Calculated properties

We ran DFT (PBEsol) on W3RuIr2 [P4/mmm, No. 123] and found that its B0 is 352 GPa. We ran PET-OMat-S (machine-learned potential) on Y3Mn4Sn4 [Immm, No. 71] and found that its B0 is 63 GPa. We ran DFT (PBEsol) on Ti3Pt3Ge2Si [Imm2, No. 44] and found that its B0 is 171 GPa. When Zr4Ta2C5 [C2/m, No. 12] is calculated with MACE-MPA-0 (machine-learned potential), the B0 is 231 GPa. We ran DFT (PBEsol) on Nb4Co3 [P6/mmm, No. 191] and found that its B0 is 226 GPa. When CdAlAsSe [R3m, No. 160] is calculated with PET-OMat-S (machine-learned potential), the B0 is 54 GPa. When V2In [I4/mmm, No. 139] is calculated with r2SCAN meta-GGA, the B0 is 145 GPa. We ran vdW-DF2 on ordered Cd0.5Hg0.5BeTe2 [I-42m, No. 121] and found that its B0 is 38 GPa. We ran r2SCAN meta-GGA on Bi3SbTe6 [P21/m, No. 11] and found that its B0 is 20 GPa. We ran r2SCAN meta-GGA on Rb2KTa3O9 [P3m1, No. 156] and found that its B0 is 144 GPa. When Al8PNAs2Bi2Sb2 [Pm, No. 6] is calculated with PET-OMAD-S (machine-learned potential), the B0 is 40 GPa. We ran PET-OMat-S (machine-learned potential) on AgInZrTe3 [P21/m, No. 11] and found that its B0 is 24 GPa. When In7AlP8 [Fmm2] is calculated with PET-OMat-S+D3(BJ) (machine-learned potential), the B0 is 68 GPa. When In6AlGa3P10 [C2] is calculated with SevenNet-0 (machine-learned potential), the B0 is 63 GPa. We ran r²SCAN+D3(BJ) on Sn3SSe5 [P31m] and found that its B0 is 33 GPa. We ran MACE-MPA-0 (machine-learned potential) on Ti4Nb4Mo4CoCu3 [P-43m, No. 215] and found that its B0 is 176 GPa. When Zn2ZrTi2SnO10 [Cm, No. 8] is calculated with rigid-ion Morse (force field), the B0 is 157 GPa. When ordered BeSn0.5Si0.5P2 [I-4, No. 82] is calculated with PET-OMat-S+D3(BJ) (machine-learned potential), the B0 is 84 GPa. We ran r2SCAN meta-GGA on SnO2 [Fd-3m, No. 227] and found that its B0 is 96 GPa. In experiments on SnO2 (rutile, P42/mnm), the bulk modulus is 212.31 GPa (298 K, adiabatic, Hill average from single-crystal constants, ultrasonic pulse). When Pt10NiPd [Cm, No. 8] is calculated with MACE-MPA-0 (machine-learned potential), the B0 is 219 GPa. We ran DFT (PBEsol) on CuAg2TaSSe3 [Cm] and found that its B0 is 31 GPa. We ran HSE06 hybrid DFT on Ga6P5As [C2, No. 5] and found that its B0 is 85 GPa. We ran r2SCAN meta-GGA on ordered CdSiSb1.5As0.5 [C2, No. 5] and found that its B0 is 55 GPa. We ran DFT (PBEsol) on Hf2CuZn6 [P-3m1, No. 164] and found that its B0 is 119 GPa. When CsBrF [I4/mmm, No. 139] is calculated with DFT-LDA, the B0 is 28 GPa. When ordered Mo0.5W0.5PdPt [Pmm2, No. 25] is calculated with PET-OMat-S (machine-learned potential), the B0 is 242 GPa. When HfIn2 [I41/amd, No. 141] is calculated with DFT (PBEsol), the B0 is 95 GPa. We ran PET-OMat-S (machine-learned potential) on AgIn2BiTe2 [I-4m2, No. 119] and found that its B0 is 33 GPa. When BaAgCuSb2 [P4/nmm, No. 129] is calculated with PET-OMat-S (machine-learned potential), the B0 is 53 GPa. When ordered Ga0.8Al0.2P [R3m, No. 160] is calculated with PET-OMat-S (machine-learned potential), the B0 is 76 GPa. We ran HSEsol on VNi3 [P63/mmc] and found that its B0 is 260 GPa. We ran HSE06 hybrid DFT on Ti6CoGa2 [P-62m] and found that its B0 is 138 GPa.